Calculated properties

Calculations on LaGa26As27 in F-43m with r2SCANh yield a volume of 23.2 Å^3/atom.